Relaxed structures from a DFT study of AlH(CH3)2 adsorbed on Al/Co-terminated CoAl(110) precovered with 6.6 CO per nm²

They can include metastable forms and reference structures, such as a clean host or a free molecule. Learned potentials proposed many of the starting structures, and made any amorphous part.

A slab (Al33C8Co32H7O6), relaxed in rev-vdW-DF2 with the first 32 atoms held:
86
Lattice="9.8332 0 0 -3.2777 9.2708 0 0 0 25" pbc="T T F"
Al 0 0 6
Co 2.458 0 6
Al 4.917 0 6
Co 7.375 0 6
Co -0.819 2.318 6
Al 1.639 2.318 6
Co 4.097 2.318 6
Al 6.555 2.318 6
Al -1.639 4.635 6
Co 0.819 4.635 6
Al 3.278 4.635 6
Co 5.736 4.635 6
Co -2.458 6.953 6
Al 0 6.953 6
Co 2.458 6.953 6
Al 4.917 6.953 6
Co 0.819 1.159 8.007
Al 3.278 1.159 8.007
Co 5.736 1.159 8.007
Al 8.194 1.159 8.007
Al 0 3.477 8.007
Co 2.458 3.477 8.007
Al 4.917 3.477 8.007
Co 7.375 3.477 8.007
Co -0.819 5.794 8.007
Al 1.639 5.794 8.007
Co 4.097 5.794 8.007
Al 6.555 5.794 8.007
Al -1.639 8.112 8.007
Co 0.819 8.112 8.007
Al 3.278 8.112 8.007
Co 5.736 8.112 8.007
Al 0.001 0.001 10.008
Co 7.373 0.024 10.034
Al 1.625 2.299 9.997
Co 4.081 2.311 10.021
Al 6.542 2.328 10.004
Co 8.978 2.332 10.008
Co 0.818 4.618 10.021
Al 3.275 4.631 9.999
Al 8.189 4.64 10.002
Co 5.728 4.652 10.02
Al 0.014 6.944 10.004
Co -2.435 6.959 10.033
Co 2.476 6.952 10.021
Al 4.929 6.971 10.014
Co -0.794 9.242 10.008
Al 1.645 9.268 10.002
Co 0.79 1.118 11.932
Al 3.23 1.121 12.035
Al -0.021 3.42 12.036
Al 4.885 3.486 11.994
Co 7.333 3.514 12.049
Al 1.658 5.768 11.994
Al 6.561 5.843 12.037
Co 0.868 8.086 12.049
Al 3.321 8.134 12.038
Co 5.706 1.176 12.052
Al 8.193 1.19 12.115
Co 2.426 3.432 12.064
Co -0.794 5.772 12.052
Co 4.098 5.795 12.06
Al -1.609 8.121 12.113
Co 5.752 8.135 12.051
H 5.625 7.941 13.564
C 5.421 1.325 13.77
C 2.283 3.232 13.786
C 7.077 3.741 13.762
C -0.562 5.557 13.771
C 4.099 5.796 13.806
C 1.169 7.919 13.762
Al 0.098 0.141 14.159
O 5.193 1.438 14.902
H 7.708 1.474 14.935
O 2.201 3.119 14.939
O 6.872 3.932 14.889
O -0.382 5.383 14.904
H -1.183 7.767 14.944
O 1.417 7.79 14.889
O 4.1 5.798 14.965
C 8.686 1.159 15.31
C -1.797 8.594 15.312
H 2.168 0.108 15.671
H -0.636 2.06 15.689
H 8.491 0.502 16.176
H -2.345 8.21 16.191

A slab (Al33C8Co32H7O6), relaxed in rev-vdW-DF2 with the first 32 atoms held:
86
Lattice="9.8332 0 0 -3.2777 9.2708 0 0 0 25" pbc="T T F"
Al 0 0 6
Co 2.458 0 6
Al 4.917 0 6
Co 7.375 0 6
Co -0.819 2.318 6
Al 1.639 2.318 6
Co 4.097 2.318 6
Al 6.555 2.318 6
Al -1.639 4.635 6
Co 0.819 4.635 6
Al 3.278 4.635 6
Co 5.736 4.635 6
Co -2.458 6.953 6
Al 0 6.953 6
Co 2.458 6.953 6
Al 4.917 6.953 6
Co 0.819 1.159 8.007
Al 3.278 1.159 8.007
Co 5.736 1.159 8.007
Al 8.194 1.159 8.007
Al 0 3.477 8.007
Co 2.458 3.477 8.007
Al 4.917 3.477 8.007
Co 7.375 3.477 8.007
Co -0.819 5.794 8.007
Al 1.639 5.794 8.007
Co 4.097 5.794 8.007
Al 6.555 5.794 8.007
Al -1.639 8.112 8.007
Co 0.819 8.112 8.007
Al 3.278 8.112 8.007
Co 5.736 8.112 8.007
Al 0.007 0.004 9.994
Co 2.465 0.003 10.024
Al 4.932 0.01 10.032
Al 1.627 2.324 9.997
Co 4.097 2.318 10.033
Al 6.537 2.3 10.037
Co 8.999 2.325 10.019
Co 0.811 4.638 10.017
Al 3.275 4.632 9.996
Co 5.727 4.624 10.032
Al 8.184 4.64 9.998
Co 2.467 6.946 10.003
Al 4.927 6.944 9.987
Co -2.452 6.958 10.022
Al 0.004 6.958 9.998
Co 4.113 9.266 10.018
Al 3.235 1.189 11.984
Al 8.171 1.169 11.994
Al -0.024 3.503 12.015
Al 1.625 5.802 11.994
Co 4.083 5.8 12.043
Al 6.547 5.796 12.007
Al -1.622 8.139 12.031
Co 0.832 8.11 12.029
Al 3.301 8.099 11.957
Co 5.763 8.104 12.038
Co 0.772 1.189 12.053
Co 2.437 3.499 12.052
Al 4.907 3.462 12.055
Co 7.355 3.494 12.065
Co -0.831 5.825 12.057
Co 5.711 1.114 12.204
H 1.332 7.552 13.406
C 0.612 1.303 13.787
C 2.507 3.47 13.796
C 7.275 3.586 13.796
C -0.738 5.947 13.794
C 3.913 5.97 13.768
C 5.959 7.976 13.765
Al 4.504 0.031 14.026
H 7.551 0.854 14.24
C 6.462 0.727 14.312
O 0.463 1.399 14.935
O -0.665 6.041 14.95
O 3.757 6.125 14.911
O 6.112 7.876 14.914
H 3.162 9.012 14.851
H 6.15 1.491 15.043
O 2.565 3.446 14.955
O 7.213 3.662 14.956
H -0.66 9.02 15.743
C 3.647 0.136 15.773
H 3.609 1.169 16.151
H 0.928 8.798 16.503

A slab (Al33C8Co32H7O6), relaxed in rev-vdW-DF2 with the first 32 atoms held:
86
Lattice="9.8332 0 0 -3.2777 9.2708 0 0 0 25" pbc="T T F"
Al 0 0 6
Co 2.458 0 6
Al 4.917 0 6
Co 7.375 0 6
Co -0.819 2.318 6
Al 1.639 2.318 6
Co 4.097 2.318 6
Al 6.555 2.318 6
Al -1.639 4.635 6
Co 0.819 4.635 6
Al 3.278 4.635 6
Co 5.736 4.635 6
Co -2.458 6.953 6
Al 0 6.953 6
Co 2.458 6.953 6
Al 4.917 6.953 6
Co 0.819 1.159 8.007
Al 3.278 1.159 8.007
Co 5.736 1.159 8.007
Al 8.194 1.159 8.007
Al 0 3.477 8.007
Co 2.458 3.477 8.007
Al 4.917 3.477 8.007
Co 7.375 3.477 8.007
Co -0.819 5.794 8.007
Al 1.639 5.794 8.007
Co 4.097 5.794 8.007
Al 6.555 5.794 8.007
Al -1.639 8.112 8.007
Co 0.819 8.112 8.007
Al 3.278 8.112 8.007
Co 5.736 8.112 8.007
Co 2.477 -0.001 10.021
Al 4.929 0.017 10.014
Co 7.399 0.004 10.031
Co -0.794 2.29 10.007
Al 1.645 2.315 10.002
Co 4.097 2.341 10.036
Al 6.556 2.318 10.008
Co 0.802 4.629 10.021
Al 3.264 4.645 10.005
Co 5.699 4.649 10.009
Al 8.18 4.617 9.997
Al -0.004 6.95 9.999
Co 7.372 6.936 10.022
Co 2.45 6.969 10.02
Al 4.911 6.957 10.002
Al -3.263 9.262 10.003
Co 7.344 3.437 11.932
Co 0.868 1.134 12.048
Al 3.321 1.182 12.04
Al -0.049 3.44 12.035
Al 6.533 5.739 12.037
Al 1.605 5.806 11.994
Co 4.055 5.831 12.049
Al -1.622 8.086 11.995
Al 3.282 8.16 12.034
Co 5.753 1.182 12.051
Al 8.225 1.17 12.105
Co 2.425 3.495 12.053
Al 4.913 3.507 12.122
Co -0.853 5.752 12.064
Co 0.818 8.115 12.06
Co 5.758 8.093 12.052
H 5.717 0.926 13.56
C 1.174 0.966 13.761
C 2.128 3.648 13.768
C -1.001 5.557 13.786
C 3.802 6.053 13.764
C 5.982 7.889 13.772
C 0.822 8.116 13.806
Al 6.647 2.464 14.159
O 1.426 0.836 14.887
O 1.889 3.764 14.899
H 4.4 3.772 14.925
O -1.087 5.448 14.94
O 3.601 6.238 14.892
O 6.155 7.723 14.908
H 8.655 0.849 14.959
O 0.826 8.119 14.965
C 8.061 1.697 15.312
C 5.363 3.43 15.311
H 8.766 2.49 15.614
H 5.869 4.307 15.751
H 5.138 2.73 16.136
H 7.539 1.356 16.224

A slab (Al33C8Co32H7O6), relaxed in rev-vdW-DF2 with the first 32 atoms held:
86
Lattice="9.8332 0 0 -3.2777 9.2708 0 0 0 25" pbc="T T F"
Al 0 0 6
Co 2.458 0 6
Al 4.917 0 6
Co 7.375 0 6
Co -0.819 2.318 6
Al 1.639 2.318 6
Co 4.097 2.318 6
Al 6.555 2.318 6
Al -1.639 4.635 6
Co 0.819 4.635 6
Al 3.278 4.635 6
Co 5.736 4.635 6
Co -2.458 6.953 6
Al 0 6.953 6
Co 2.458 6.953 6
Al 4.917 6.953 6
Co 0.819 1.159 8.007
Al 3.278 1.159 8.007
Co 5.736 1.159 8.007
Al 8.194 1.159 8.007
Al 0 3.477 8.007
Co 2.458 3.477 8.007
Al 4.917 3.477 8.007
Co 7.375 3.477 8.007
Co -0.819 5.794 8.007
Al 1.639 5.794 8.007
Co 4.097 5.794 8.007
Al 6.555 5.794 8.007
Al -1.639 8.112 8.007
Co 0.819 8.112 8.007
Al 3.278 8.112 8.007
Co 5.736 8.112 8.007
Co 2.466 0.011 10.033
Al 4.925 0.009 9.996
Al 1.639 2.333 10.018
Co 4.075 2.33 10.002
Al 6.552 2.305 9.995
Co 9.013 2.312 10.03
Co 0.799 4.649 10.022
Al 3.262 4.628 10.008
Co 5.728 4.627 10.028
Al 8.188 4.628 10.006
Co -2.451 6.949 10.021
Al 0.003 6.963 10.006
Co 2.467 6.955 10.029
Al 4.926 6.95 9.991
Al -3.27 9.266 10.001
Co 4.125 9.251 10.001
Co 5.745 1.151 11.911
Al 8.189 1.132 12.031
Al 4.909 3.439 12.027
Al 0 3.479 12.031
Al 1.626 5.8 12.015
Al 6.563 5.772 12.007
Al -1.623 8.119 12.017
Al 3.297 8.131 12.027
Co 0.822 1.155 12.055
Al 3.294 1.182 12.059
Co 7.359 3.433 12.078
Co 2.451 3.487 12.058
Co -0.827 5.799 12.065
Co 4.098 5.784 12.05
Co 0.854 8.143 12.078
Co 5.751 8.079 12.064
H 2.002 3.674 13.566
C 3.971 5.5 13.708
C 0.851 1.229 13.784
C 7.285 3.227 13.799
C -1.003 5.917 13.794
C 5.746 7.991 13.808
C 1.072 8.219 13.797
H 4.716 1.924 14.845
O 0.886 1.297 14.948
O 3.841 5.212 14.869
O -1.156 6.02 14.941
O 7.273 3.115 14.957
O 5.737 7.921 14.967
O 1.214 8.214 14.952
Al 2.718 3.581 15.205
C 4.034 2.215 15.659
H 3.537 1.301 16.017
H 0.311 3.809 16.135
H 1.143 5.381 16.17
C 1.279 4.299 16.31
H 4.665 2.593 16.481
H 1.544 4.13 17.367

A slab (Al33C8Co32H7O6), relaxed in rev-vdW-DF2 with the first 32 atoms held:
86
Lattice="9.8332 0 0 -3.2777 9.2708 0 0 0 25" pbc="T T F"
Al 0 0 6
Co 2.458 0 6
Al 4.917 0 6
Co 7.375 0 6
Co -0.819 2.318 6
Al 1.639 2.318 6
Co 4.097 2.318 6
Al 6.555 2.318 6
Al -1.639 4.635 6
Co 0.819 4.635 6
Al 3.278 4.635 6
Co 5.736 4.635 6
Co -2.458 6.953 6
Al 0 6.953 6
Co 2.458 6.953 6
Al 4.917 6.953 6
Co 0.819 1.159 8.007
Al 3.278 1.159 8.007
Co 5.736 1.159 8.007
Al 8.194 1.159 8.007
Al 0 3.477 8.007
Co 2.458 3.477 8.007
Al 4.917 3.477 8.007
Co 7.375 3.477 8.007
Co -0.819 5.794 8.007
Al 1.639 5.794 8.007
Co 4.097 5.794 8.007
Al 6.555 5.794 8.007
Al -1.639 8.112 8.007
Co 0.819 8.112 8.007
Al 3.278 8.112 8.007
Co 5.736 8.112 8.007
Al 0.009 0.007 10.007
Co 2.466 0.011 10.033
Al 4.931 0.005 10.018
Co -0.821 2.326 10.029
Al 1.644 2.328 9.996
Co 4.116 2.301 10.002
Al 6.554 2.3 10.009
Al 3.267 4.627 9.994
Co 5.73 4.625 10.028
Al 8.188 4.643 9.991
Co 0.792 4.655 10.001
Al 4.912 6.944 10.007
Al -0.007 6.959 10.001
Co 2.453 6.95 10.03
Co 7.369 6.959 10.021
Co 4.116 9.256 10.022
Co 2.448 3.482 11.912
Al 8.204 1.148 12.016
Al 0.012 3.5 12.027
Al 4.884 3.457 12.028
Al 1.615 5.78 12.031
Al 6.532 5.793 12.008
Al -1.637 8.129 12.017
Al 3.28 8.112 12.031
Co 0.837 1.201 12.078
Al 3.294 1.182 12.059
Co 5.748 1.155 12.058
Co 7.365 3.473 12.051
Co -0.855 5.797 12.064
Co 4.061 5.764 12.078
Co 0.815 8.113 12.055
Co 5.743 8.106 12.066
H 6.062 0.801 13.57
C 7.141 3.257 13.709
C 0.837 1.432 13.798
C 3.891 5.625 13.799
C -0.937 5.762 13.808
C 5.914 7.978 13.795
C 0.874 8.163 13.784
H 3.533 2.782 14.86
O 6.916 3.037 14.871
O 6.062 7.867 14.941
O 0.925 8.217 14.949
O 0.786 1.563 14.952
O 3.789 5.576 14.957
O -1 5.729 14.967
Al 5.753 1.438 15.213
C 4.028 2.224 15.669
H 3.327 1.45 16.015
H 3.492 8.508 16.127
H 7.973 0.548 16.182
C 6.907 0.312 16.313
H 4.173 2.933 16.501
H 6.653 0.495 17.37
